Compound & System & Functional & Remark & Result \\
\hline
reaction chd* → cyclo[CH2CHCHCHCHCH]* + H* on Rh(111) precovered with 1.9 (MeCp) per nm² & 1.57 nm² cell, chd: 1,3-cyclohexadiene & harmonic transition-state theory on RPBE//rev-vdW-DF2 & the saddle is mainly another motion than the bond's breaking; may be too fast, as any rise to the separated fragments isn't counted & base-10 logarithm of the forward reaction rate constant in s⁻¹ at 200 °C 9.1; base-10 logarithm of the forward reaction rate constant in s⁻¹ at 300 °C 9.8; base-10 logarithm of the forward reaction rate constant in s⁻¹ at 400 °C 10.3 \\
the reaction AlH(CH3)2* → AlH(CH3)* + CH3* on Al/Sc-terminated Al3Sc(111) precovered with 2.5 acac per nm² & 2.03 nm² cell, acac: acetylacetonate & harmonic transition-state theory on r2SCAN+rVV10//rev-vdW-DF2 & the same calculation in rev-vdW-DF2 missed its lab check on clean surfaces' barriers & base-10 logarithm of the forward reaction rate constant in s⁻¹ at 200 °C 8.3; base-10 logarithm of the forward reaction rate constant in s⁻¹ at 300 °C 9.0; base-10 logarithm of the forward reaction rate constant in s⁻¹ at 400 °C 9.5; log10 of the site-normalized backward rate constant in s⁻¹ at unit coverages, 300 °C 3.8; log10(reaction probability per collision from the gas) at 300 °C, site blocking by the layer ignored 0.0 \\
the reaction CH3* → CH2* + H* on Co/Si-terminated CoSi(100) precovered with 6.8 CH3 per nm² & 1.17 nm² cell & harmonic transition-state theory on rev-vdW-DF2 & this method missed its lab check on clean surfaces' barriers; the layer rearranges into a higher form than its reference, and a lower one may exist & base-10 logarithm of the forward reaction rate constant in s⁻¹ at 200 °C 9.1; base-10 logarithm of the forward reaction rate constant in s⁻¹ at 300 °C 9.8; base-10 logarithm of the forward reaction rate constant in s⁻¹ at 400 °C 10.3; log10 of the site-normalized backward rate constant in s⁻¹ at unit coverages, 300 °C 11.8 \\
TaF$_{5}$(ads) → TaF$_{4}$(ads) + F(ads) on TaSi$_{2}$(10$\bar{1}$2) (Si termination, Si precoverage 11.8 nm⁻²) & slab cell with a surface area of 1.53 nm² & harmonic transition-state theory on optB88-vdW//rev-vdW-DF2 & the same calculation in rev-vdW-DF2 missed its lab check on clean surfaces' barriers; may be too fast, as any rise to the separated fragments isn't counted & base-10 logarithm of the forward reaction rate constant in s⁻¹ at 200 °C 9.7; base-10 logarithm of the forward reaction rate constant in s⁻¹ at 300 °C 10.1; base-10 logarithm of the forward reaction rate constant in s⁻¹ at 400 °C 10.3; log10 of the fraction of gas-phase collisions with the surface that lead to reaction at 300 °C 0.0 \\